Computed values

Formula; Space group; Functional; Remark; Formation energy [eV per atom]
monoclinic Ge6Se5; C2/m; HSE06; doubtful: it includes the strain energy of another functional's geometry; 0.05
tetragonal intermetallic Ti5Ir4Al; P4/mmm; r2SCAN+rVV10; -; -0.77
tetragonal intermetallic ScTiFe2; P4/mmm; OFR2; -; -0.21
Zr5Bi; Cmmm; PET-MAD-S 1.6 (machine-learned potential); -; -0.19
rhombohedral Ga7As3Sb4; R3; r2SCAN; -; -0.31
orthorhombic intermetallic Mg4PdRh; Cmmm; PBEsol; -; -0.43
tetragonal Rb2CaF2I2; I4/mmm; PBEsol; -; -2.49
ZrTi2Pt3Si3; P3m1; PBEsol; -; -1.00
tetragonal strontium lithium sulfide (SrLi2S2); I4_1/amd; SevenNet-0+D3(BJ) (machine-learned potential); -; -1.59
orthorhombic chromium titanium tantalum carbide (CrTiTaC3); Imm2; SevenNet-0 (machine-learned potential); -; -0.46
trigonal BAl2P2As; P3m1; PBEsol; -; -0.26
orthorhombic intermetallic Ta5Ag3; Cmm2; rMS-RPBEl; doubtful: it includes the strain energy of another functional's geometry; 0.15
Sc2CuAgTe4; Ima2; HSE06; -; -0.97
orthorhombic intermetallic Ti2TaAl3; Cmmm; PBEsol; -; -0.35
monoclinic intermetallic Ru2Co3Ni; Pm; optPBE-vdW; doubtful: it includes the strain energy of another functional's geometry; 0.11
tetragonal samarium copper germanide (SmCuGe); P4/nmm; N12; "not the ground state; doubtful: it includes the strain energy of another functional's geometry"; -0.52
triclinic cadmium mercury tin telluride (Cd2HgSnTe4); P1; LDA; -; -0.19
monoclinic SnGeC4; Cm; PBEsol; -; 0.73
tetragonal Sc4AsO4; I4/m; MACE-MPA-0 (machine-learned potential); -; -2.91
tetragonal intermetallic TiMnIrPd; P4_2/mmc; r2SCAN+rVV10; -; -0.66
Li2AlGaTe4; Pc; r2SCAN; -; -0.81
hexagonal nickel silicide (Ni7Si); P-6m2; r2SCAN; doubtful; -0.17
monoclinic yttrium tin germanide (Y4Sn5Ge); C2/m; r2SCAN; -; -0.70
orthorhombic intermetallic TaMoMn; Imma; SevenNet-l3i5 (machine-learned potential); -; -0.18
trigonal PbSi5Ge6; P3m1; PBEsol; -; 0.12
orthorhombic Ba3Sr3Zn2CdSn3; Imm2; PET-OMAD-S (machine-learned potential); -; -0.48
orthorhombic lanthanum tantalum oxide (LaTa3O9); Pnma; MACE-MPA-0+D3(BJ) (machine-learned potential); -; -3.25
tetragonal intermetallic V2RhCo; P4/mmm; AM05; doubtful: it includes the strain energy of another functional's geometry; -0.26
orthorhombic tin telluride (Sn2Te); Cmcm; HSE06; doubtful: it includes the strain energy of another functional's geometry; 0.05
trigonal zirconium tin platinum sulfide (ZrSnPtS6); P-31c; optB86b-vdW; doubtful: it includes the strain energy of another functional's geometry; -0.85
orthorhombic rhenium molybdenum sulfide (ReMo3S8); Imm2; r2SCAN-L; doubtful: it includes the strain energy of another functional's geometry; -0.83
orthorhombic MgZnAg4Si2S8; Amm2; SOGGA11; doubtful: it includes the strain energy of another functional's geometry; -0.41